Calculated properties

Pd₃Bi₂S₂ [I2₁3] / r2SCAN / partial DOS of Pd 4d states at E_F per eV and Pd atom 0.11 / partial DOS of Bi 6s states at E_F per eV and Bi atom 0.019 / partial DOS of Bi 6p states at E_F per eV and Bi atom 0.36 / partial DOS of S 3p states at E_F per eV and S atom 0.15